HSE06 gives orthorhombic PbSr₂ [No. 62] a calculated minimum direct band gap of 0.279 eV.

MS-B86bl predicts that an atomically thin sheet of monoclinic Ti₂TeSe₆ [No. 12] (layer count 1) has a calculated minimum direct band gap of 0.395 eV.

r²SCAN+D3(BJ) predicts that InLiSi₂O₆ clinopyroxene(001) (slab thickness = 5.1 Å) has a calculated minimum direct band gap of 1.968 eV.

PBEsol predicts that monoclinic WZrBaN₄ [No. 11] has a calculated minimum direct band gap of 1.714 eV.

PBEsol predicts that orthorhombic Ag₂O₃ [No. 43] has a calculated minimum direct band gap of 0.655 eV.

HSE06 gives the (110) surface of Cs4KAu5 [P4/mmm] (5.9 Å film) a calculated minimum direct band gap of 1.706 eV.

HSE06@PBE predicts that the (11-20) surface of InAlSb2 [R3m] (9.0 Å film) has a calculated minimum direct band gap of 1.551 eV.

GW (G0W0 from r²SCAN) gives orthorhombic AlBiO₃(001) [No. 54] (slab thickness = 4.9 Å) a calculated minimum direct band gap of 4.677 eV.